Calculated properties

PET-OMat-S (machine-learned potential) predicts that TaNbW2Co8 (P3m1) (-4.5% uniaxial strain along [1-100], other dimensions held) has an energy relative to the unstrained cell of 34.53 meV/atom and a uniaxial stress, positive in tension of -21.33 GPa.
PBEsol gives La2NiO4 (I4/mmm) (+1.5% uniaxial strain along [001]) (remark: not the ground state; doubtful) an energy relative to the unstrained cell of 1.199 meV/atom and a uniaxial stress, positive in tension of 2.089 GPa.
r²SCAN gives Ti2NbCu6Al3 (P4/mmm) (-0.5% biaxial strain in the (001) plane) (remark: doubtful) an energy relative to the unstrained cell of 0.453 meV/atom and a mean in-plane stress, positive in tension of -1.002 GPa.
PET-OMat-S (machine-learned potential) predicts that hcp titanium (+2.25% [0001]/[112̄0] shear strain) has an energy relative to the unstrained cell of 1.392 meV/atom and a shear stress of 0.919 GPa.
MACE-MPA-0 (machine-learned potential) gives Ti2Co3NiAl10 (Amm2) (-0.8% uniaxial strain along [010]) an energy relative to the unstrained cell of 0.573 meV/atom and a uniaxial stress, positive in tension of -1.683 GPa.
PET-OMat-S (machine-learned potential) predicts that Cd₃BeS₂Te₂ (Pm, no. 6) (under biaxial strain of +1.5% in the (001) plane, other dimensions fixed) has an energy relative to the unstrained cell of 3.927 meV/atom and a mean in-plane stress, positive in tension of 1.477 GPa.
PET-OMat-S (machine-learned potential) predicts that La₂PdPtGe₂N₂ (P4̄m2, no. 115) (uniaxial strain ∥ [110]: +1.6%) has an energy relative to the unstrained cell of 1.467 meV/atom and a uniaxial stress, positive in tension of 1.493 GPa.
MEAM (force field) predicts that MnFe3 (R-3m) (+2.4% uniaxial strain along [0001], other dimensions held) has an energy relative to the unstrained cell of 6.371 meV/atom and a uniaxial stress, positive in tension of 6.917 GPa.
SevenNet-l3i5 (machine-learned potential) gives Sr₆TaO₈ (Fm3̄m, no. 225) (-2% biaxial strain parallel to (001)) an energy relative to the unstrained cell of 6.223 meV/atom and a mean in-plane stress, positive in tension of -2.886 GPa.
r²SCAN predicts that ordered Ba₀.₂₅Sr₀.₇₅O₂ (Fmmm, no. 69) (uniaxial strain ∥ [001]: -2%) has an energy relative to the unstrained cell of 4.152 meV/atom and a uniaxial stress, positive in tension of -4.115 GPa.
MACE-MPA-0 (machine-learned potential) predicts that Ru₃Ni₂Al₅ (P2/m, no. 10) (+1.5% biaxial strain parallel to (001)) has an energy relative to the unstrained cell of 5.911 meV/atom and a mean in-plane stress, positive in tension of 4.729 GPa.
r²SCAN+D3(BJ) gives C₁₂H₁₆Cl₂AuN₄O₂ (P1̄, no. 2) (-0.8% biaxial strain parallel to (001)) an energy relative to the unstrained cell of 0.058 meV/atom and a mean in-plane stress, positive in tension of -0.165 GPa.
MACE-MPA-0 (machine-learned potential) predicts that O'3-sodium nickelate (-1.5% biaxial strain parallel to (001)) has an energy relative to the unstrained cell of 4.848 meV/atom and a mean in-plane stress, positive in tension of -5.169 GPa.
SevenNet-0 (machine-learned potential) gives SrAuSn₂ (Cmcm, no. 63) (uniaxial strain ∥ [100]: +2%) an energy relative to the unstrained cell of 0.529 meV/atom and a uniaxial stress, positive in tension of 0.297 GPa.
PET-OMat-S (machine-learned potential) predicts that Ga₂BPAs₂ (Imm2, no. 44) (+3% biaxial strain parallel to (001)) has an energy relative to the unstrained cell of 15.00 meV/atom and a mean in-plane stress, positive in tension of 3.997 GPa.
r²SCAN+D3(BJ) predicts that Nb₂MoTe₆ (C2/m, no. 12) (under biaxial strain of +1% in the (100) plane, other dimensions fixed) has an energy relative to the unstrained cell of 1.318 meV/atom and a mean in-plane stress, positive in tension of 0.946 GPa.